According to transition-state theory on optB88-vdW//r²SCAN+rVV10, tricarbonyl(trimethylenemethane)ruthenium adsorbed on a full inhibitor layer of (dimethylamino)trimethylsilane (bound by SiMe3(NMe2) + H* → SiC3H9* + C2H7N; 2.5 per nm²) on disordered RuO2 layer on Ru(0001), with 3.8 OH per nm² (a model of ruthenium's native oxide) (1.57 nm² cell) (remark: not checked against measurements; its electronic state is in doubt; one patch of a glass that a learned potential made; with estimated vibrations) has a common logarithm of k_des in s⁻¹ for the molecularly adsorbed species leaving intact at 150 °C of 10.9, a common logarithm of k_des in s⁻¹ for the molecularly adsorbed species leaving intact at 250 °C of 12.2 and a common logarithm of k_des in s⁻¹ for the molecularly adsorbed species leaving intact at 350 °C of 13.0.

At the transition-state theory on optB88-vdW//r²SCAN+rVV10 level, bis(tert-butylimido)bis(dimethylamido)molybdenum adsorbed on a full inhibitor layer of butanal (bound by butanal → C4H7O* + ½ H2; 4.0 per nm²) on bare W(110) (1.48 nm² cell) (remark: not checked against measurements; with estimated vibrations) shows a common logarithm of k_des in s⁻¹ for the molecularly adsorbed species leaving intact at 150 °C of 9.3, a common logarithm of k_des in s⁻¹ for the molecularly adsorbed species leaving intact at 250 °C of 11.3 and a common logarithm of k_des in s⁻¹ for the molecularly adsorbed species leaving intact at 350 °C of 12.7.

According to transition-state theory on HSE06-D3(BJ)//r²SCAN+rVV10, HfCl4 adsorbed on a full inhibitor layer of butanethiol (bound by BuSH + OH* → C4H9S* + H2O; 5.2 per nm²) on amorphous InGaZnO4 with 6.9 OH/nm² (1.16 nm² cell) (remark: not checked against measurements; one patch of a glass that a learned potential made; the slab has a lower form; with estimated vibrations) has a common logarithm of k_des in s⁻¹ for the molecularly adsorbed species leaving intact at 150 °C of 12.1.

At the transition-state theory on rev-vdW-DF2//r²SCAN+rVV10 level, tricarbonyl(cycloheptatriene)molybdenum adsorbed on a full inhibitor layer of trimethoxy(propyl)silane (bound by Si(nPr)(OMe)3 + H* → SiC5H13O2* + CH4O; 2.8 per nm²) on amorphous SiO2 with 4.1 OH/nm² (1.45 nm² cell) (remark: not checked against measurements; one patch of a glass that a learned potential made; the slab has a lower form; with estimated vibrations) shows a common logarithm of k_des in s⁻¹ for the molecularly adsorbed species leaving intact at 150 °C of 12.7.

At the transition-state theory on HSE06-D3(BJ)//r²SCAN+rVV10 level, HfCl4 adsorbed on a full inhibitor layer of (dimethylamino)trimethylsilane (bound by SiMe3(NMe2) + H* → SiC3H9* + C2H7N; 3.4 per nm²) on amorphous TiO2 with 4.1 OH per nm² (1.46 nm² cell) (remark: not checked against measurements; it binds more strongly between the inhibitors; one patch of a glass that a learned potential made; rates may be too high at low temperature; with estimated vibrations) shows a common logarithm of k_des in s⁻¹ for the molecularly adsorbed species leaving intact at 150 °C of 11.0, a common logarithm of k_des in s⁻¹ for the molecularly adsorbed species leaving intact at 250 °C of 12.1 and a common logarithm of k_des in s⁻¹ for the molecularly adsorbed species leaving intact at 350 °C of 12.8.

At the transition-state theory on HSE06-D3(BJ)//r²SCAN+rVV10 level, H2 adsorbed on a full inhibitor layer of bis(dimethylamino)dimethylsilane (bound by SiMe2(NMe2)2 + H* → SiC4H12N* + C2H7N; 3.1 per nm²) on amorphous Ta2O5 with 4.7 OH/nm² (1.27 nm² cell) (remark: r2SCAN+rVV10 missed its lab check on layers' densities and losses; one patch of a glass that a learned potential made; the slab has a lower form) shows a common logarithm of k_des in s⁻¹ for the molecularly adsorbed species leaving intact at 150 °C of 11.9, a common logarithm of k_des in s⁻¹ for the molecularly adsorbed species leaving intact at 250 °C of 11.8, a common logarithm of k_des in s⁻¹ for the molecularly adsorbed species leaving intact at 350 °C of 11.7 and a common logarithm of k_des in s⁻¹ for the molecularly adsorbed species leaving intact at 450 °C of 11.6.

According to transition-state theory on optB88-vdW//r²SCAN+rVV10, (cyclopentadienyl)tris(dimethylamido)hafnium adsorbed on a full inhibitor layer of butylphosphonic acid (bound by BuPO3H2 → PC4H10O3* + ½ H2; 5.4 per nm²) on pristine Cu(111) (1.48 nm² cell) (remark: not checked against measurements; with estimated vibrations) has a common logarithm of k_des in s⁻¹ for the molecularly adsorbed species leaving intact at 150 °C of 11.2 and a common logarithm of k_des in s⁻¹ for the molecularly adsorbed species leaving intact at 250 °C of 12.7.

According to transition-state theory on r²SCAN+rVV10, tricarbonyl(cycloheptatriene)molybdenum adsorbed on a full inhibitor layer of butylphosphonic acid (bound by BuPO3H2 → PC4H10O3* + ½ H2; 5.6 per nm²), less one molecule per cell, on clean TiN(100) (1.78 nm² cell) (remark: not checked against measurements; its electronic state is in doubt; with estimated vibrations) has a common logarithm of k_des in s⁻¹ for the molecularly adsorbed species leaving intact at 150 °C of 12.5.

According to transition-state theory on r²SCAN+rVV10, H2 adsorbed on a full inhibitor layer of (dimethylamino)trimethylsilane (bound by SiMe3(NMe2) + H* → SiC3H9* + C2H7N; 2.7 per nm²) on a-WO3 with 4.1 OH/nm² (W native oxide model) (1.46 nm² cell) (remark: this method missed its lab check on layers' densities and losses; one patch of a glass that a learned potential made) has a common logarithm of k_des in s⁻¹ for the molecularly adsorbed species leaving intact at 350 °C of 13.0 and a common logarithm of k_des in s⁻¹ for the molecularly adsorbed species leaving intact at 450 °C of 13.0.

According to transition-state theory on r²SCAN+rVV10, tetrakis(dimethylamido)hafnium adsorbed on a full inhibitor layer of trimethoxy(propyl)silane (bound by Si(nPr)(OMe)3 → SiC5H13O2* + CH2O* + ½ H2; 2.0 per nm²), less one molecule per cell, on pristine Mo(110) (1.54 nm² cell) (remark: not checked against measurements; with estimated vibrations) has a common logarithm of k_des in s⁻¹ for the molecularly adsorbed species leaving intact at 150 °C of 10.7.

At the transition-state theory on rev-vdW-DF2//r²SCAN+rVV10 level, tetrakis(dimethylamido)molybdenum adsorbed on a full inhibitor layer of acetic acid (bound by AcOH + NH2* → C2H3O2* + NH3; 4.3 per nm²), less one molecule per cell, on amorphous Si3N4 with 4.3 NH2 and 4.3 NH per 100 Å² of surface (1.16 nm² cell) (remark: not checked against measurements; one patch of a glass that a learned potential made; the slab has a lower form; with estimated vibrations) shows a common logarithm of k_des in s⁻¹ for the molecularly adsorbed species leaving intact at 150 °C of 11.9.

According to transition-state theory on optB88-vdW//r²SCAN+rVV10, MoO2Cl2 adsorbed on a full inhibitor layer of butylphosphonic acid (bound by BuPO3H2 + OH* → PC4H10O3* + H2O; 3.4 per nm²), less one molecule per cell, on amorphous MoO3 with 4.1 OH per nm² (a model of molybdenum's native oxide) (1.46 nm² cell) (remark: not checked against measurements; one patch of a glass that a learned potential made; the reference layer relaxed to a lower form; with estimated vibrations) has a common logarithm of k_des in s⁻¹ for the molecularly adsorbed species leaving intact at 250 °C of 10.7 and a common logarithm of k_des in s⁻¹ for the molecularly adsorbed species leaving intact at 400 °C of 12.4.